Calculated properties

SiH₃Cl* → SiH₂Cl* + H* on NiSi₂(111), Si-terminated, 1.7 PF₃ nm⁻² precoverage, slab area 1.15 × 10⁻¹⁴ cm² per cell | harmonic transition-state theory on RPBE//rev-vdW-DF2 | log10 of the reactive sticking coefficient at 300 °C, neglecting site blocking by the layer -10.9
the gas-phase ion-pair formation e⁻ + Nb(NtBu)(OH) → Nb(OH)⁻ + NtBu⁺ (rearranged) + e⁻ | CCSD(T)//ωB97X-D3(BJ) (remark: not checked against measurements; a ground state's spin is unsure) | thermodynamic threshold (T = 0 K) 10.92 eV
bare monoclinic-phase HfO₂ (1̄11) substrate, surface Hf atom (bonded to 6 O, and to C of the adsorbate; 1.3 Å below the adsorbate-free surface's top heavy atom; one of 3 alike) beside intact adsorbed MgCp2, coverage = 0.76/nm2 | r²SCAN ΔSCF on r²SCAN+rVV10 geometries (remark: its lab check passed, but had no case like this; partly dissociated, with a bond stretched by over 18%; less sure for a transition metal in a compound) | Hf 4f7/2 chemical shift referenced to the substrate's own Hf 4f7/2 line 0.09 eV | initial-state component of the Hf 4f7/2 binding energy shift with respect to the substrate line 0.16 eV | final-state component of the Hf 4f7/2 CLS (referenced to the substrate line) -0.07 eV
amorphous In-Zn oxide (In:Zn = 1:2), In atom (bonded to 6 O at 2.11 to 2.29 Å), defect-free, quenched sample 6 | r²SCAN with semicore states (remark: such values missed their lab check, which had only other elements; a learned potential made the glass) | ¹¹⁵In NQCC (C_Q) -149 MHz